Calculated properties

cadmium metaarsenate (P$\bar{3}$1m)
functional: r2SCAN+rVV10
electron effective mass: 0.29 electron masses

Ag$_{4}$SnGe$_{3}$P$_{4}$H$_{12}$I$_{8}$Br$_{4}$ (P1)
functional: r2SCAN, without spin-orbit coupling, over all directions
electron effective mass: 0.47 electron masses

GaAl$_{3}$Ge$_{4}$As$_{4}$O$_{24}$ (Pmm2)
functional: r2SCAN+rVV10
electron effective mass: 0.33 electron masses

BeGaAl$_{2}$GeN$_{5}$ (Cmc2$_{1}$)
functional: HSE06 with spin-orbit coupling where it matters, over all directions
electron effective mass: 0.32 electron masses